{"formula": "the reaction HF* → F* + H* on Mo(110)", "xc": "RPBE//rev-vdW-DF2", "ETS − EIS, with the adsorbed reactant as initial state [eV]": 0.16, "apparent activation barrier, referenced to the gas-phase reactant [eV]": 0.11}
{"formula": "Cl-elimination step cyclo[CH(SiCl3)CHCHCHCH]* → cyclo[CH(SiCl2)CHCHCHCH]* + Cl* on a CoSi(100) slab with Co/Si termination", "xc": "rev-vdW-DF2", "remark": "this method missed its lab check; DFT didn't follow the whole path", "ETS − EIS, with the adsorbed reactant as initial state [eV]": 0.69, "apparent activation barrier, referenced to the gas-phase reactant [eV]": -0.89}
{"formula": "reaction AlH2(Cp)* → AlH(Cp)* + H* on Al-terminated Al3Ta(110)", "xc": "r2SCAN+rVV10//rev-vdW-DF2", "remark": "the same calculation in rev-vdW-DF2 missed its lab check; the top lies below the separated reactants or products", "ETS − EIS, with the adsorbed reactant as initial state [eV]": 0.78, "apparent activation barrier, referenced to the gas-phase reactant [eV]": -1.96}
{"formula": "F atom transfer from adsorbed SiF2 to the Si-terminated (112) surface of tetragonal WSi2, leaving SiF*", "xc": "optB88-vdW//rev-vdW-DF2", "remark": "the same calculation in rev-vdW-DF2 missed its lab check; the surface itself rearranges", "ETS − EIS, with the adsorbed reactant as initial state [eV]": 0.79, "apparent activation barrier, referenced to the gas-phase reactant [eV]": -1.03}
{"formula": "the reaction Ni(cyclo[CCHCHCHCH])(NO)* → Ni(NO)* + cyclo[CCHCHCHCH]* on Ni(111)", "xc": "RPBE//rev-vdW-DF2", "remark": "a ligand is bound by another atom than usual; close to its periodic image, so may depend on the cell's size", "ETS − EIS, with the adsorbed reactant as initial state [eV]": 1.17}
{"formula": "reaction SiH3SiH2* → SiH3* + SiH2* on Ru/Si-terminated CsCl-type RuSi(110)", "xc": "r2SCAN+rVV10//rev-vdW-DF2", "remark": "the same calculation in rev-vdW-DF2 missed its lab check; a bond is so stretched that an adsorbate may be little more than its pieces", "ETS − EIS, with the adsorbed reactant as initial state [eV]": 0.99}
{"formula": "reaction Ni(NO)* → Ni* + NO* on Ni-terminated δ-Ni2Si(100) (axes b < a < c)", "xc": "optB88-vdW//rev-vdW-DF2", "remark": "the same calculation in rev-vdW-DF2 missed its lab check; an earlier saddle may be higher", "ETS − EIS, with the adsorbed reactant as initial state [eV]": 0.37}
{"formula": "elementary step CH2NC* → CH2* + CN* on the Mo/N termination of β-Mo2N(001)", "xc": "rev-vdW-DF2", "remark": "this method missed its lab check; the program warned about an electronic state", "ETS − EIS, with the adsorbed reactant as initial state [eV]": 1.18}
{"formula": "cyclo[C(CH)CHCHCHCH]* → cyclo[C(C)CHCHCHCH]* + H* on Ru(0001)", "xc": "RPBE//rev-vdW-DF2", "ETS − EIS, with the adsorbed reactant as initial state [eV]": 0.40}
{"formula": "surface reaction Ta(NH)Br3(a) → TaNBr3(a) + H(a) on the N termination of ε-TaN(10-11)", "xc": "RPBE//rev-vdW-DF2", "ETS − EIS, with the adsorbed reactant as initial state [eV]": 0.62}
{"formula": "reaction Me-amd* → CH3CNCH3* + CH3N* on Al-terminated θ-CuAl2(001)", "case": "Me-amd: N,N'-dimethylacetamidinate", "xc": "optB88-vdW//rev-vdW-DF2", "remark": "the same calculation in rev-vdW-DF2 missed its lab check", "ETS − EIS, with the adsorbed reactant as initial state [eV]": 0.36}
{"formula": "the reaction cyclo[CH(SiI2)CHCHCHCH]* → (Cp)* + SiI2* on Si-terminated TiSi(210) (axes b < c < a)", "xc": "optB88-vdW//rev-vdW-DF2", "remark": "the same calculation in rev-vdW-DF2 missed its lab check; close to its periodic image, so may depend on the cell's size; the saddle is mainly another motion than the bond's breaking; further bonds break past the saddle", "ETS − EIS, with the adsorbed reactant as initial state [eV]": 0.12}
{"formula": "Co(PF3)2(ads) → Co(PF3)(ads) + PF3(ads) on Co(0001)", "xc": "rev-vdW-DF2", "remark": "this method missed its lab check; a bond is so stretched that an adsorbate may be little more than its pieces; a ligand is bound by another atom than usual; the saddle is mainly another motion than the bond's breaking; further bonds break past the saddle", "ETS − EIS, with the adsorbed reactant as initial state [eV]": 0.19}
{"formula": "the reaction Al(N(CH3)2)Cl2* → AlCl2* + N(CH3)2* on Al/Co-terminated CoAl(110)", "xc": "RPBE//rev-vdW-DF2", "ETS − EIS, with the adsorbed reactant as initial state [eV]": 0.64, "apparent activation barrier, referenced to the gas-phase reactant [eV]": -0.30}
{"formula": "Rh(CO)2(ads) → Rh(CO)(ads) + CO(ads) on Rh(111)", "xc": "r2SCAN+rVV10//rev-vdW-DF2", "remark": "the same calculation in rev-vdW-DF2 missed its lab check; the slab's lower magnetic state isn't used", "ETS − EIS, with the adsorbed reactant as initial state [eV]": 0.35}
{"formula": "reaction Ti(N(CH3)2)(NH3)(Cp)* → Ti(HN(CH3)2)(NH2)(Cp)* on N/Ti-terminated TiN(100)", "xc": "RPBE//rev-vdW-DF2", "remark": "further bonds break past the saddle", "ETS − EIS, with the adsorbed reactant as initial state [eV]": 1.07}
{"formula": "Al(CH3)Cl2* → AlCl2* + CH3* on Al/Rh-terminated RhAl(110)", "xc": "rev-vdW-DF2", "remark": "this method missed its lab check", "ETS − EIS, with the adsorbed reactant as initial state [eV]": 0.26, "apparent activation barrier, referenced to the gas-phase reactant [eV]": -1.56}
{"formula": "scission of chemisorbed Ti(CH3NCH2) into adsorbed Ti and adsorbed CH3NCH2 on Si/Ti-terminated Ti5Si3(0001)", "xc": "optB88-vdW//rev-vdW-DF2", "remark": "the same calculation in rev-vdW-DF2 missed its lab check; its magnetic state may differ from rev-vdW-DF2's", "ETS − EIS, with the adsorbed reactant as initial state [eV]": 0.66}
{"formula": "the reaction SiHN(CH3)2* → N(CH3)2* + SiH* on Ni/Si-terminated NiSi(111)", "xc": "r2SCAN+rVV10//rev-vdW-DF2", "remark": "the same calculation in rev-vdW-DF2 missed its lab check", "ETS − EIS, with the adsorbed reactant as initial state [eV]": 0.19}
{"formula": "Ni(CH3CH(CH3)NCHCHNC(CH3)CH3)* → Ni* + CH3CH(CH3)NCHCHNC(CH3)CH3* on NiAl(110) (mixed Al/Ni termination)", "xc": "optB88-vdW//rev-vdW-DF2", "remark": "the same calculation in rev-vdW-DF2 missed its lab check; an earlier saddle may be higher; the saddle is mainly another motion than the bond's breaking", "ETS − EIS, with the adsorbed reactant as initial state [eV]": 0.70}
{"formula": "CH2CO(ads) → CH2(ads) + CO(ads) on Pt(111)", "xc": "RPBE//rev-vdW-DF2", "ETS − EIS, with the adsorbed reactant as initial state [eV]": 0.99, "apparent activation barrier, referenced to the gas-phase reactant [eV]": -0.10}
{"formula": "AlH(CH3)Cl* → AlHCl* + CH3* on Al/Sc-terminated Al3Sc(111)", "xc": "rev-vdW-DF2", "remark": "this method missed its lab check", "ETS − EIS, with the adsorbed reactant as initial state [eV]": 0.70, "apparent activation barrier, referenced to the gas-phase reactant [eV]": -1.01}
{"formula": "*CH3OH → *CH3O + *H on CoSi2(111) (Si-terminated)", "xc": "RPBE//rev-vdW-DF2", "ETS − EIS, with the adsorbed reactant as initial state [eV]": 0.43, "apparent activation barrier, referenced to the gas-phase reactant [eV]": 0.37}
{"formula": "CHNH2* → NH2* + CH* reaction on silicon-terminated IrSi(011) (axes b < a < c)", "xc": "RPBE//rev-vdW-DF2", "ETS − EIS, with the adsorbed reactant as initial state [eV]": 0.46}
{"formula": "BHOC(CF3)(CHC(CF3)(O))* → hfac* + BH* on Ir(111)", "case": "hfac: hexafluoroacetylacetonate", "xc": "r2SCAN+rVV10//rev-vdW-DF2", "remark": "the same calculation in rev-vdW-DF2 missed its lab check", "ETS − EIS, with the adsorbed reactant as initial state [eV]": 0.89}
{"formula": "the reaction CH3CHCH2* → CH3CHCH* + H* on Mo/Si-terminated tetragonal MoSi2(110)", "xc": "optB88-vdW//rev-vdW-DF2", "remark": "the same calculation in rev-vdW-DF2 missed its lab check", "ETS − EIS, with the adsorbed reactant as initial state [eV]": 0.61, "apparent activation barrier, referenced to the gas-phase reactant [eV]": -0.54}
{"formula": "dissociation of adsorbed Al(N(CH3)2)3Br into adsorbed Al(N(CH3)2)3 and Br on Al-terminated Al3Ti(110)", "xc": "optB88-vdW//rev-vdW-DF2", "remark": "the same calculation in rev-vdW-DF2 missed its lab check", "ETS − EIS, with the adsorbed reactant as initial state [eV]": 0.77}
{"formula": "the reaction Ir(CH3C(CH2)CH3)F5* → IrF5* + CH3C(CH2)CH3* on Al/Ir-terminated IrAl(110)", "xc": "optB88-vdW//rev-vdW-DF2", "remark": "the same calculation in rev-vdW-DF2 missed its lab check; the path may rise further; only an estimate, as no saddle converged", "ETS − EIS, with the adsorbed reactant as initial state [eV]": 0.25}
{"formula": "Al(C2H5)3Cl(ads) → Al(C2H5)3(ads) + Cl(ads) on Al-terminated γ-TiAl(110)", "xc": "RPBE//rev-vdW-DF2", "remark": "only an estimate, as no saddle converged", "ETS − EIS, with the adsorbed reactant as initial state [eV]": 0.66}
{"formula": "the reaction SiH2Cl* → SiHCl* + H* on Si-terminated MnP-type RhSi(011) (axes b < a < c)", "xc": "r2SCAN+rVV10//rev-vdW-DF2", "remark": "the same calculation in rev-vdW-DF2 missed its lab check", "ETS − EIS, with the adsorbed reactant as initial state [eV]": 0.44}
{"formula": "SiCl2OC(CH3)(CHC(CH3)(O))_ad → acac_ad + SiCl2_ad on NiSi2(111) (Si termination)", "case": "acac: acetylacetonate", "xc": "optB88-vdW//rev-vdW-DF2", "remark": "the same calculation in rev-vdW-DF2 missed its lab check", "ETS − EIS, with the adsorbed reactant as initial state [eV]": 1.58}
{"formula": "*SiClF → *SiCl + *F on Mo5Si3(110) (Si-terminated)", "xc": "r2SCAN+rVV10//rev-vdW-DF2", "remark": "the same calculation in rev-vdW-DF2 missed its lab check", "ETS − EIS, with the adsorbed reactant as initial state [eV]": 0.94}